Simulation summary

Crystal & Symmetry & System & Functional & Remark & Result \\
\hline
B20 CoSi & P213 & - & r2SCAN + spin-orbit coupling & The undoped crystal's own electrons and holes change the coefficient by 10 μV/K or more up to 10²¹ per cm³ at 300 K, up to 10²¹ at 600 K and up to 10²¹ at 900 K, and the second set's often at heavier doping and lower temperature too. Those values, of which some even have their sign reversed, hang on the overlap, and on giving electrons and holes the same relaxation time. HSE06 gives these bands no gap & undoped Seebeck coefficient at 300 K in the density-of-states scattering model -84 uV/K; undoped Seebeck coefficient at 600 K in the density-of-states scattering model -69 uV/K; undoped Seebeck coefficient at 900 K in the density-of-states scattering model -66 uV/K \\
Sr3Al2O6 & I4/mmm & - & DFT (r2SCAN) & - & phonon cutoff frequency 767 1/cm; highest long-wavelength LO phonon frequency ωLO 767 1/cm; mean vibrational frequency 345 1/cm; first-moment Debye temperature 662 K; largest frequency gap in the phonon band structure 0 1/cm; zero-point energy (ZPE) 64.2 meV/atom \\
Cd2ZnTe2Se & Cmc21 & - & r2SCAN+rVV10 and r2SCAN & signs depend on the cell's orientation & piezoelectric charge coefficient d15 5.5 pC/N; piezoelectric charge coefficient d24 5.6 pC/N; piezoelectric charge coefficient d31 1.7 pC/N; piezoelectric charge coefficient d32 1.9 pC/N; piezoelectric charge coefficient d33 -3.3 pC/N \\
RuBi4I2 & I4/m & at 300 K & r2SCAN+rVV10 & - & lattice thermal conductivity κL 0.92 W/(m·K); κL (isotopically pure) 0.93 W/(m·K); lattice thermal conductivity of a polycrystal with 100 nm grains 0.71 W/(m·K); lattice thermal diffusivity (D_lat) 0.78 mm²/s; CV 1.18 MJ/(m³ K); Cv-weighted anharmonic phonon linewidth as % of frequency 2.7 \\
half-Heusler HfRhSb & - & - & r2SCAN + spin-orbit coupling & The undoped crystal's own electrons and holes change the coefficient by 10 μV/K or more up to 10¹⁸ per cm³ at 900 K, and the second set's often at heavier doping and lower temperature too. Those values hang on the gap, and on giving electrons and holes the same relaxation time. HSE06 gives these bands a gap of 1.44 eV & thermopower S (undoped, T = 600 K) 378 uV/K; thermopower S (undoped, T = 900 K) 230 uV/K \\
Zn2Sn2As3N & C2 & n-type carriers & r2SCAN + spin-orbit coupling & The undoped crystal's own electrons and holes change the coefficient by 10 μV/K or more up to 10¹⁸ per cm³ at 300 K, up to 10¹⁹ at 600 K and up to 10¹⁹ at 900 K, and the second set's often at heavier doping and lower temperature too. Those values hang on the gap, and on giving electrons and holes the same relaxation time. r2SCAN usually makes a gap too narrow. HSE06 gives these bands a gap of 0.27 eV & Seebeck coefficient at 600 K and a carrier concentration of 1e+18 cm⁻³ -53 uV/K; Seebeck coefficient at 600 K and a carrier concentration of 1e+19 cm⁻³ -82 uV/K \\
long-period superstructure ε-Cu3Sn & - & copper 2p core state, reference: copper, in space group 225 & DFT (r2SCAN) & - & binding energy relative to the Fermi level 933.24 eV; core-level shift 0.54 eV; initial-state contribution to the core-level shift 0.32 eV; final-state contribution to the CLS 0.23 eV \\
SrCa4Te5 & I4/mmm & at 300 K & r2SCAN+rVV10 & - & ω at 50% κph accumulation (100 nm grains) 66 1/cm; ω at 90% κph accumulation (100 nm grains) 103 1/cm \\